wurtzite AlN (P63mc), Hf on Al's site next to O on N's site, charge -1, spin 1/2, about Cs symmetry, nucleus: N with 4 Al at 1.88 to 1.92 Å, 3.53 Å from the atom with the most spin, mean of 2 alike
functional: HSE
p-orbital spin population in the atom's PAW sphere: 0.013 electrons